Simulation summary

compound, symmetry, case, theory, remark, result
clean W(110), -, "reaction Ru(tmm)(CO)3 → C7H5O3Ru* + H* (by C-H scission; Ru(tmm)(CO)3 = tricarbonyl(trimethylenemethane)ruthenium) at a full inhibitor layer of butanethiol (bound by BuSH → C4H9* + S* + ½ H2; 2.7 per nm²), cell footprint 1.48 nm²", optB88-vdW//r2SCAN+rVV10, "not checked against measurements; the inhibitors move aside, over an unknown barrier", reaction energy (from the separated reactants to the adsorbed products) -0.36 eV
vacuum-separated HfO2 (101) slab containing 6 cation planes and constructed from the tetragonal structure (space group P42/nmc), -, "reference cell for hkl: 3.6 × 3.6 × 5.2 Å, adsorbate loading per face: 2 H2O per 45 Å²", r2SCAN+rVV10, the same calculation in HSE06 missed its lab check; sensitive to the arrangement of H; the k-mesh can miss a band edge, "ionisation energy (from the bulk band edge, face with the higher vacuum level) 7.51 eV; ionisation energy (from the bulk band edge, face with the lower vacuum level) 7.43 eV"
CuAl, "C2/m, #12", "random vacancies on the Cu sublattice, c = 12.0/100 per lattice site, or 24% relative to Cu sites only", DFT (PBEsol), -, typical distance from Cu to the nearest Cu 2.49 Å; typical distance from Cu to the nearest Al 2.43 Å; typical distance from Al to the nearest Al 2.77 Å
trivalent carbon defect bonded to three silicon atoms near the interface of SiO2 on the polar faces of 4H-SiC, -, "0.9 Å into the 4H-SiC from interface 2, the C face, (000-1), of 4H-SiC against SiO2, Fermi level at the VBM of 4H-SiC, against H2 molecules", r2SCAN meta-GGA, one site in one model; not checked against measurements, formation energy from the H-passivated site (charge 0) 2.04 eV; formation energy from the H-passivated site (charge -1) 3.52 eV
ZnInGaO4, "R3m, #160", "rhenium dopant on an indium site (ReIn), best-case growth conditions for incorporation, μ_Re = 0 eV and μ_In = -0.93 eV with the elemental standard states as zero", r2SCAN with HSE06 band edges, not checked against measurements, formation energy with Fermi level at valence band top (charge +3) -4.31 eV; formation energy with Fermi level at valence band top (charge +2) -3.31 eV; formation energy with Fermi level at valence band top (charge +1) -1.81 eV; formation energy with Fermi level in mid gap -0.30 eV
TiN, "Fm-3m, #225", "close-packed ledge of type B (triangular microfacet) on the (111) surface, N-terminated,, (332) vicinal, 13.8 Å terraces, step height 1 layer, no reconstruction, 2nd-lowest-energy edge termination (PBEsol, midpoint μ), min. CN = 2 at N, N excess 0.33 atoms/period vs bulk + terraces, reported site: N with CN = 4 (r_cut = 2.53 Å)", DFT (PBEsol), -, outward displacement from the bulk site (normal to the vicinal surface) -0.20 Å; mean change in its bond lengths from the bulk -5.0 %
clean Ru(0001), -, "C atom (bonded to 2 H, C and Ru; one of 2 alike) of intact adsorbed tricarbonyl(2,3-dimethylbutadiene)ruthenium, surface coverage 0.99 nm⁻²", RPBE ΔSCF on r2SCAN+rVV10 geometries, "its lab check passed, but had no case like this; at best metastable, as a reacted form is lower; a charge-transfer final state, so the main line may lie higher", "core-level C 1s binding energy (from the Fermi level, calibrated to one measured line) 283.75 eV"
gaseous WO(NH2)4, -, -, PBE0-D3(BJ), -, dipole moment 2.37 D; HOMO energy -6.89 eV; theoretical HOMO-LUMO gap 5.19 eV; zero-point energy 281.3 kJ/mol; standard entropy at 298 K 388 J/(mol K); harmonic wavenumber of the strongest infrared band 396 cm-1
Mn at the Σ17 (410)[001] symmetric tilt grain boundary in fcc Cu, -, "substituting for Cu, 3.79 solute atoms per nm²", r2SCAN meta-GGA, -, "shortest Mn-Cu distance 2.63 Å; Bader charge of the Mn solute 0.82 e; expansion normal to the boundary, relative to the clean one 0.06 Å; magnetic moment of the Mn solute 4.18 μB"
H-Si(110) surface with each top Si atom singly terminated, -, "etch step (*Si)(*SiH)2SiF + HF(g) + HF(g) → (*SiH)2SiF2 + *SiH + HF(g) (HF breaking the Si-Si back bond, with a second HF as the proton's relay), computational cell spanning 1.25 nm² in the surface plane", HSE06-D3(BJ)//r2SCAN+rVV10 with a ωB97M-V cluster correction, r2SCAN+rVV10 missed its lab check on barriers, activation barrier (from the adsorbed state) 1.98 eV; transition-state energy (relative to the separated reactants) 1.34 eV; reverse barrier (from an intermediate) 2.60 eV
TiSi2, "Fddd, #70", "self-supporting film (orientation (001), thickness 0.64 nm), short axis a, long axis c, 3 layers of atoms, ordered Cl adsorption on the top surface only, areal density 5.1 at./nm², temperature 300 K, transport direction [100]", RPBE on rescaled r2SCAN geometries, not checked against measurements, ballistic conductance per width (Fermi level shifted by -0.2 eV) 3.11 G₀/nm; ballistic conductance per width (Fermi level shifted by -0.1 eV) 3.74 G₀/nm; ballistic conductance per width (Fermi level shifted by +0.1 eV) 5.05 G₀/nm; ballistic conductance per width (Fermi level shifted by +0.2 eV) 5.41 G₀/nm
aqueous [Ta(C4H4O6)(OH)3(H2O)] complex, -, "distorted octahedral, singlet, ligand bound by 1 alcohol O and 1 carboxyl O, protonated at alcohol O and carboxyl O; ligand, in any protonation state: L-tartrate", B3LYP-D4/C-PCM with no outer waters, -, highest harmonic wavenumber 3822 cm-1
gas-phase DEA reaction GeHBr3 + e⁻ → GeBr3 + H⁻, -, -, CCSD(T)//ωB97X-D3(BJ), not checked against measurements, thermochemical threshold energy at 0 K 2.51 eV
"hydrogenated amorphous silicon carbonitride (a-SiCN:H, 39 at.% H, Si36N22C28H54 cell)", -, "reaction Si-CH3 + H2O → Si-OH + CH4 of one molecule with one Si-CH3 bond, single typical site: bond length 1.86 Å, Si under attack with 2 N and 2 C neighbors, departing C with 3 H and 1 Si neighbors and angles to the bond of 110°, 110° and 113°", r2SCAN+rVV10, not checked against measurements; the glass is a bond-switching model, energy of the molecule beside the bond before it reacts (relative to the free gas and the empty glass) -0.52 eV
zinc-blende GeSi, -, "gallium dopant on a silicon site (GaSi), ordered structure, -1 charge state", HSE06 (partly with r2SCAN force constants) + T-matrix, "not checked against measurements; the real, disordered material conducts heat much less well", resonant phonon-scattering frequency 2.4 THz
fluorinated rutile SnO2(110) slab with 9.3 surface F per nm², -, "reaction Sn* + 4 F* + 2 SiCl4(g) → Sn vacancy + SnF2Cl2(g) + 2 SiFCl3(g) at a top Sn atom (originally bonded to 5 O and 1 F), simulation cell with a 1.29 nm² cross-section parallel to the surface", RPBE//r2SCAN+rVV10, r2SCAN+rVV10 missed its lab check on which materials etch; sensitive to the slab's thickness, overall reaction energy per atom removed 1.00 eV